Simulation summary

- Fe₂Co₂Ni in I4mm, (100) slab, 6.1 Å thick film: HSEsol calculated band gap 0.0 eV
- Ag₄Hg₃Sn₂Se₉ in P1: HSE calculated widest gap in the density of states around EF 0.778 eV, calculated highest occupied to lowest unoccupied eigenvalue gap 0.778 eV